Simulation summary

cubic zinc telluride (F-43m, no. 216), gold-on-zinc substitution (AuZn); DFT-HSE06; d_NN(Au–Te) at q = 0: 2.68 Å; distance of the Au atom from the lattice site, charge 0: 0.08 Å
alpha-germanium telluride (R3m, no. 160), gold-on-germanium substitution (AuGe); DFT-HSE06; d_NN(Au–Te) at q = -1: 2.70 Å; distance of the Au atom from the lattice site, charge -1: 0.64 Å